Calculated properties

1. Cu$_{2}$UAs$_{2}$ (P-3m1): DFT (PBEsol) length of lattice vector a 4.002 Å, c 6.471 Å, ρ 9.530 g cm⁻³, average distance from each atom to its closest neighbor 2.496 Å, shortest nearest-neighbor distance 2.408 Å
2. RhRb$_{2}$Cs$_{2}$O$_{4}$ (Cm): DFT (PBEsol) (remark: doubtful) orientationally averaged effective hole mass (harmonic average) 3.057 m₀
3. Pd$_{2}$RuHf$_{3}$ (P4/mmm), (110) facet, 9.0 Å thick film: DFT (r2SCAN) computed band-gap energy 0.00 eV
4. In$_{2}$Cu$_{3}$Pd$_{4}$ (C2/m), (100) facet, 8.0 Å thick film: r2SCAN+SOC WF 4.46 eV
5. GaAcF$_{6}$ (R-3m), (11-20) facet, 10.7 Å thick film: GAM (remark: doubtful: it includes the strain energy of another functional's geometry) surface energy σ 0.28 J m-2
6. Au$_{2}$Y$_{2}$Sr$_{2}$Se$_{3}$S$_{3}$ (Pm): SOGGA11 enthalpy of formation -1.46 eV/atom
7. Al$_{8}$TaTi$_{3}$ (Amm2): SCAN density of states within about 0.4 eV of the Fermi energy 0.408 states/eV per atom
8. VCsS$_{2}$ (C2/c), (001) facet, 10.3 Å thick film: DFT (PBEsol) electron affinity χ 3.64 eV
9. Rh2Pd (I4/mmm): r2SCAN+SOC volume 14.1 A^3/atom
10. Mg$_{2}$CaP$_{2}$O$_{8}$ (P-3): DFT (PBEsol) single-crystal elastic constant C33 125.7 GPa, single-crystal elastic constant C44 26.53 GPa, ν$_{H}$ 0.343, longitudinal sound velocity v$_{l}$ (polycrystalline) 6.932 km/s, polycrystalline shear wave velocity 3.388 km/s, Debye temperature from elastic constants 476.9 K
11. Tl2CdMnF6 (Fm-3m), neutral Mn-on-Tl antisite, 30-atom cell: PBEsol+DMFT largest screened d-shell local moment in the paramagnetic phase 4.931 μ_B, largest equal-time local magnetic moment of any d shell 4.938 μ_B
12. SnGa$_{2}$Cr$_{12}$ (I4/m): DFT (PBEsol) volume 12.0 A^3/atom
13. BiAgCa (P6$_{3}$mc): hybrid DFT (HSE06) (remark: doubtful: the gap is so narrow that the bands may be crossed or inverted) computed band-gap energy 0.13 eV
14. Ta3MoW2Al2 (I4mm): MACE-MPA-0 (machine-learned potential) polycrystalline shear wave velocity 2.361 km/s, Debye temperature from elastic constants 310.8 K
15. AlGa$_{2}$P$_{2}$As (P3m1): hybrid DFT (HSE06) computed widest band gap in the vicinity of the Fermi level 2.001 eV, computed electronic gap between occupied and empty levels 2.001 eV
16. CaBa$_{5}$ (P4/mmm), V$_\text{Ba}^{×}$ (next to 8 Ba), 24 atoms/cell: HISS density of states within about 0.4 eV of the Fermi energy 1.299 states/eV per atom
17. Y8SbTe4Se3 (R-3m), S substituting for Te (site 1 of 2), 1 in 8: DFT (r2SCAN) length of lattice vector a 8.440 Å, c 20.86 Å, average bond length at the dopant site (6 nearest neighbors) 2.831 Å, volume change per atom -2.230 %
18. NiBa$_{2}$O$_{4}$ (I4/mmm), (001) facet, 6.4 Å thick film: hybrid DFT (HSE06) computed band-gap energy 0.00 eV
19. Cs2AuBr7 (I4/mmm): BLYP computed band-gap energy 1.23 eV
20. V5RhPt4 (P4/mmm), Zn substituting for Pt (site 1 of 2), 25% Zn: hybrid DFT (HSE06) density of states within about 0.4 eV of the Fermi energy 0.561 states/eV per atom
21. Cs6Ag3AuI2 (C2): hybrid DFT (HSE06) energy of mixing ΔE$_{mix}$ (reference states: Cs$_{3}$Au$_{2}$I and Cs$_{3}$Ag$_{2}$I, both in space group C2/c) 0.714 meV atom⁻¹
22. cubic HgTe (F-43m), Rh$_\text{Hg}$, 1 out of 16: DFT (PBEsol) (remark: doubtful) M$_{tot}$ per cell 1 μ_B, highest spin moment of any atom 0.415 μ_B
23. Al$_{7}$InPAs$_{7}$ (Cm), In$_\text{Al}^{×}$ (site 2 of 5), 32 atoms/cell: DFT (r2SCAN) average outward displacement of the defect's nearest neighbors 0.126 Å, maximum host-atom displacement 0.150 Å
24. InGaSn2 (P4/mmm), Zn substituting for In, 1 in 8: DFT (LDA) (remark: doubtful: it includes the strain energy of another functional's geometry) ΔE$_{sub}$ 1.01 eV
25. Sr$_{3}$BaS$_{4}$ (P4/mmm), (110) facet, 12.2 Å thick film: r2SCAN+D3(BJ) electron affinity χ 1.78 eV
26. Al$_{2}$FeLiO$_{6}$ (C2/m), (010) facet, 16.8 Å thick film: DFT (PBEsol) (remark: not the ground state) IP 6.22 eV
27. K$_{3}$B$_{6}$O$_{10}$Br (R3m): BLYP computed widest band gap in the vicinity of the Fermi level 5.331 eV, computed electronic gap between occupied and empty levels 5.331 eV
28. Ni$_{3}$Co$_{4}$Ir (P3m1), (11-20) facet, 6.3 Å thick film: DFT (PBEsol) surface energy σ 2.74 J m-2
29. HfZr3SeTe7 (Pm), neutral Te vacancy (site 4 of 7), 24-atom cell, from the pure elements: MACE-MPA-0 (machine-learned potential) (remark: doubtful: it includes the strain energy of another functional's geometry) formation energy E$_{f}$ 2.20 eV
30. SrRuSi3 (I4mm), As substituting for Si (4-fold site), 1 in 27: r2SCAN+D3(BJ)-ATM density of states within about 0.4 eV of the Fermi energy 0.466 states/eV per atom
31. ScGe$_{2}$TaO$_{8}$ (I-4m2): SevenNet-0+D3(BJ) (machine-learned potential) volume 11.4 A^3/atom
32. Cd$_{4}$Mg$_{2}$Se$_{3}$S$_{2}$Te (Cm): PBEsol+D3(BJ) (remark: doubtful: it includes the strain energy of another functional's geometry) energy of mixing ΔE$_{mix}$ (reference states: Mg$_{2}$Cd$_{4}$Se$_{5}$Te and Mg$_{2}$Cd$_{4}$S$_{5}$Te, both in space group Cm) -3.119 meV atom⁻¹